Calculated properties

β-Mn-type Mo₃Al₂C, substitutional Zn on the Al site, 1 out of 16 | HSE (remark: doubtful: the cells may differ in a second way, such as a distortion that only some of them made, so their differences needn't come from the stated change) | substitution energy: 0.00 eV
trigonal CaCuAs (P31m, #157), substitutional Cd on the Cu site, 1 out of 9 | LDA (remark: doubtful: it includes the strain energy of another functional's geometry) | substitution energy: 0.63 eV
C11b Cr2Al (I4/mmm), Cu substituting for Cr, 1 in 18 | PET-OMat-S (machine-learned potential) | substitution energy: 0.67 eV
rhombohedral InGa₃PSb₃ (R3m, #160), substitutional Sn on the Ga site, 1 out of 12 | HSE | substitution energy: 1.19 eV
SnGe3Si2N8 (R-3m), Sb substituting for Si, 1 in 4 | GGA-PBEsol | substitution energy: 4.37 eV
BaIn2Ir4Sn4 (I-42m), Ga substituting for Sn, 1 in 12 | GGA-PBEsol | substitution energy: 0.35 eV
tetragonal TiVPt₆ (P4/mmm, #123), substitutional Ni on the Pt site (next to 8 Pt and 4 V), 1 out of 24 | r2SCAN+rVV10 (remark: doubtful: it includes the strain energy of another functional's geometry) | substitution energy: 0.52 eV
chalcopyrite CdSnP2 (I-42d), Ca substituting for Cd, 1 in 8 | SOGGA (remark: doubtful: it includes the strain energy of another functional's geometry) | substitution energy: -0.99 eV
CsRbAs3 (Fmmm), K substituting for Cs, 1 in 6 | r2SCAN+D3(BJ)-ATM+SOC (remark: doubtful: it includes the strain energy of another functional's geometry) | substitution energy: 0.24 eV
α-lead(IV) oxide, substitutional Ga on the Pb site, 1 out of 8 | PET-OMat-S (machine-learned potential) | substitution energy: -0.52 eV
tetragonal Hf₂Ti₂CN₃ (P4/mmm, #123), substitutional S on the C site, 1 out of 4 | SCAN (remark: doubtful: it includes the strain energy of another functional's geometry) | substitution energy: 0.45 eV
Zr5Al2Sn (Fmmm), Hf substituting for Zr (14-fold site), 1 in 20 | r²SCAN | substitution energy: 0.14 eV
rhombohedral Mn₅Al₈ (R3m, #160), substitutional vanadium on the Mn site (next to 8 Al and 4 Mn), 1 out of 10 | GGA-PBEsol | substitution energy: 0.26 eV
alpha-GeSe (Pnma), Cd substituting for Ge, 1 in 16 | SCAN+rVV10 (remark: doubtful: it includes the strain energy of another functional's geometry) | substitution energy: -0.22 eV
aluminum antimonide (AlSb), substitutional Hf on the Al site, 1 out of 27 | r²SCAN (remark: doubtful) | substitution energy: 1.65 eV
Au4Zn3In (Pmma), Cd substituting for In, 1 in 4 | GGA-PBEsol | substitution energy: -0.23 eV